Calculated properties

full-Heusler AuBiSr2, temperature: 600, bands: hse06, carriers: electrons, doping: 19 by strained cells' levels (r2SCAN, without spin-orbit coupling) → deformation potential Ξ of the conduction band 3.2 eV
BaHg5 (10-12) surface in P6/mmm, no. 191 by r2SCAN meta-GGA → surface formation energy 0.40 J/m²
ordered BeSe0.5S0.5 in P3m1, no. 156 by HSE06 hybrid DFT → ΔHf -1.04 eV/atom
GeMnO5Pb in Pbam, no. 55 by r2SCAN+U → density 7.28 g/cc, ΔE vs. competing phases 74 meV/atom
As4S3 (tetraarsenic trisulfide) in P21/m, no. 11, carriers: holes by PBEsol, with the gap widened to HSE06's → electronic dielectric constant with a scissor shift to the HSE06 band gap 5.4, ε_static (Eg widened to the HSE06 value) 6.0
Ta3NbTe8 in P-3m1 by r2SCAN+D4 → V/N 27.7 Å3/atom
NiPSe3 in C2/m by r2SCAN+rVV10 → cutoff MFP giving half of the total lattice thermal conductivity at 300 K by the BTE with the r2SCAN meta-GGA 73.0 nm, Γ_4ph/Γ_total of heat-carrying phonons at 300 K (r2SCAN, BTE) 5.7 %
GeBPN4 in I212121 by r2SCAN meta-GGA → density 4.65 g/cc, atomization energy per atom 5.10 eV/atom